Calculations on BaSb2O6 in P-31m, trigonal with r²SCAN yield a shear modulus of elasticity of 44 GPa and a Young's modulus (Y) of 114 GPa.
Calculations on P6/mmm TiB2(0001) on I4/mmm Ba4As2O(001) with r²SCAN+rVV10 (remark: this method failed a lab check: work of separation) yield a work of interfacial separation of 1.63 J m⁻².